| compound | symmetry | functional | remark | enthalpy of formation [eV per atom] |
|---|---|---|---|---|
| PbGe$_{2}$C | No. 156 | LDA | doubtful: it includes the strain energy of another functional's geometry | 0.56 |
| Li$_{2}$NbSbO$_{6}$ | No. 146 | SevenNet-0 (machine-learned potential) | - | -2.10 |